Within PBEsol, TiSi3C4 (P3m1, No. 156) (+0.8% uniaxial deformation along [1-100]) is found to have an atomic volume of 11.0 Å³/atom. Within r²SCAN, ordered Ge0.8Sn0.2S0.2Se0.8 (R3m, No. 160) (+0.75% uniaxial deformation along [1-100]) is found to have an atomic volume of 24.2 Å³/atom.